First-principles data

Cs2RbBAs2 (space group C2/c, #15) by HSE06 => calculated direct band gap 2.24 eV, calculated Eg (with SOC) 2.12 eV
K2WCl2F4 (space group C2/m) by HSE06 => calculated direct band gap 2.49 eV
Na3TbTm2Te6 (space group C2/m) by HSE06 (remark: 4f levels left out) => calculated direct band gap 2.50 eV, calculated Eg (with SOC) 1.50 eV, calculated smallest direct gap including spin–orbit coupling (SOC) 2.36 eV
BiCm3Sn4O14 (space group R-3m, #166) by HSE06 => calculated direct band gap 4.13 eV, calculated Eg (with SOC) 3.38 eV
Ra(PF6)2 (space group P1, #1) by HSE06 => calculated direct band gap 9.80 eV, calculated Eg (with SOC) 9.81 eV, calculated smallest direct gap including spin–orbit coupling (SOC) 9.81 eV
Mg3WO6 (space group P21/c, #14) by GW (G0W0 from r2SCAN) => calculated direct band gap 5.35 eV, Z_VBM 0.76, quasiparticle weight at the conduction band minimum 0.80, calculated Eg (with SOC) 5.28 eV, calculated smallest direct gap including spin–orbit coupling (SOC) 5.28 eV
Cs3AcBi2O6 (space group P-3m1) by HSE06 => calculated direct band gap 4.16 eV, calculated Eg (with SOC) 3.86 eV, calculated smallest direct gap including spin–orbit coupling (SOC) 3.91 eV
Li3Mg5GeSb3 (space group R3m, #160) by HSE06 => calculated direct band gap 1.67 eV, calculated Eg (with SOC) 1.05 eV, calculated smallest direct gap including spin–orbit coupling (SOC) 1.55 eV
Sr6YSc(BO3)6 (space group R-3, #148) by HSE06 => calculated direct band gap 6.61 eV, calculated Eg (with SOC) 6.55 eV
CsTl2V3F12 (space group R-3m, #166) by r2SCAN+U => calculated direct band gap 1.37 eV, calculated Eg (with SOC) 1.37 eV
double perovskite La2ZnRhO6 by HSE06 => calculated direct band gap 1.55 eV
RbAgBeBr4 (space group P21/m, #11) by HSE06 => calculated direct band gap 4.41 eV, calculated Eg (with SOC) 4.34 eV
Pb2InAlS5 (space group Cmc21, #36) by r2SCAN => calculated direct band gap 1.89 eV, calculated Eg (with SOC) 1.24 eV
Rb2PuBr4F2 (space group C2/m, #12) by HSE06 => calculated direct band gap 2.26 eV
Li6AtBr5 (space group C2/m, #12) by HSE06 => calculated direct band gap 5.07 eV, calculated Eg (with SOC) 4.45 eV, calculated smallest direct gap including spin–orbit coupling (SOC) 4.47 eV
CuRuO(AsO4) (space group P-1, #2) by HSE06 => calculated direct band gap 1.54 eV